Computed values

compound	case	theory	remark	²⁹Si A-tensor principal component of least magnitude [MHz]	²⁹Si principal hyperfine coupling constant (intermediate in magnitude) [MHz]	largest-magnitude principal component of A(²⁹Si) [MHz]
4H-CSi	pair made of antisite Si on the C sublattice and interstitial O, 4H polytype, charge +1, spin 1/2, on the quasi-cubic site of C, about C1 symmetry, nucleus: Si with 3 C at 1.85 to 1.90 Å, 1 O at 1.96 Å and 1 Si at 2.28 Å, 2.28 Å from the atom with the most spin	HSE06 hybrid DFT	this charge is never the stable one; the isotropic part lacks core polarization	-19.8	-23.1	-92.9